DFT results

* the product complex of the gas-phase ligand exchange WHBr4 + AlH3 → WH2Br3 + AlH2Br, doublet: ωB97X-V tungsten–aluminum interatomic distance for the additional bond joining the reactants 2.89 Å, W–Al Mayer BO (additional inter-reactant bond) 0.33, tungsten–hydrogen interatomic distance for the additional bond joining the reactants 1.77 Å, W–H Mayer BO (additional inter-reactant bond) 0.57, bromine–aluminum interatomic distance for the additional bond joining the reactants 2.41 Å, Br–Al Mayer BO (additional inter-reactant bond) 0.72